First-principles data

the third transition state in the aqueous cleavage of the Si-O bond of Si(OSiH3)3-OSiH3 (a cluster model of SiO2) by H3PO4, 3 further explicit waters, etchant at 1 mol/L, associative path; at this point: Si-O breaks by B3LYP-D4/C-PCM → Si-O distance (bond to the leaving group) 2.227 Å, magnitude of the imaginary frequency 97 cm-1